In1 Mg2 S6 U1 (space group R3); DFT (r2SCAN); site moments (U) 1.22 μB
Mn1 N6 Zr5 (space group C2/m); DFT (r2SCAN); largest spin moment within a sphere 4.03 μB
hafnium disulfide (space group R-3m); r²SCAN+rVV10; quadrupole coupling size (S) 0.860 MHz; highest NQR line (S) 0.430 MHz
Bi2 Pd2 Sr1 (space group C2/m); r²SCAN+rVV10; electrons per atom (filled shells, Pd 4d) 9.4; band centre from the Fermi level (filled shells, Pd 4d) -3.08 eV; electrons per atom (filled shells, Bi 6s) 1.8; band centre from the Fermi level (filled shells, Bi 6s) -11.39 eV; electrons per atom (filled shells, Bi 6p) 3.6; band centre from the Fermi level (filled shells, Bi 6p) -3.21 eV
Ag1 Zn3 (space group Cmcm); DFT (r2SCAN); electrons per atom (filled shells, Ag 4d) 9.9; band centre from the Fermi level (filled shells, Ag 4d) -5.53 eV; electrons per atom (filled shells, Zn 3d) 10; band centre from the Fermi level (filled shells, Zn 3d) -7.88 eV
Ir1 Ni5 Se12 (space group C2/m); r²SCAN+rVV10; electrons per atom (filled shells, Ni 3d) 8.6; band centre from the Fermi level (filled shells, Ni 3d) -2.87 eV; electrons per atom (filled shells, Ir 5d) 7.6; band centre from the Fermi level (filled shells, Ir 5d) -2.89 eV; electrons per atom (filled shells, Se 4p) 4.3; band centre from the Fermi level (filled shells, Se 4p) -3.64 eV
Bi1 Cu2 La3 O8 (space group P4mm); r²SCAN+U; energy above hull 40 meV/atom; density 7.34 g/cm³; formation energy with spin-orbit coupling -2.454 eV/atom
Br1 F1 V1 (space group C2/m); r²SCAN+U+rVV10; energy above hull 82 meV/atom; density 4.28 g/cm³
La3RhPd (space group P-1); DFT (r2SCAN); electrons per atom (filled shells, La 5d) 2.1; band centre from the Fermi level (filled shells, La 5d) -1.78 eV; electrons per atom (filled shells, La 4f) 0.2; band centre from the Fermi level (filled shells, La 4f) -2.04 eV; electrons per atom (filled shells, Rh 4d) 8.3; band centre from the Fermi level (filled shells, Rh 4d) -2.68 eV
spinel magnesium thioaluminate; DFT (r2SCAN); mean electron effective mass 0.41 m_e
F7 La1 Sn1 (space group P2_1); DFT (r2SCAN); formation energy -3.51 eV/atom
Li4 Np3 Pa1 S8 (space group R-3m); DFT (r2SCAN); formation energy -1.84 eV/atom
Bi4 In2 S9 (space group P-3c1); r²SCAN+rVV10; bulk modulus 73 GPa
I7 Li3 Pa1 (space group Cm); r²SCAN+rVV10; formation energy -1.20 eV/atom
Ga1 In1 Sc1 Zr1 (space group P4mm); DFT (r2SCAN); permittivity at 633 nm (ε1) 5.1; permittivity at 633 nm (ε2) 19
Cu1 Mg1 Pd4 (space group C2/m); DFT (r2SCAN); permittivity at 633 nm (ε1) -7.3; permittivity at 633 nm (ε2) 16